Simulation summary

Within DFT (r2SCAN), Er2RuSn2SiTe (P4/nmm, #129) (remark: 4f moments left out) is found to have a net moment of 0.0 μB/atom. Within DFT (r2SCAN), KHg4Ga5S12 (P1, #1) is found to have a net moment of 0.0 μB/atom. manganese aluminum (P4/nmm, #129) was studied in DFT (r2SCAN), where its net moment equals 0.0 μB/atom. NiPd5 (Cmmm, #65) was studied in DFT (r2SCAN), where its net moment equals 0.5 μB/atom.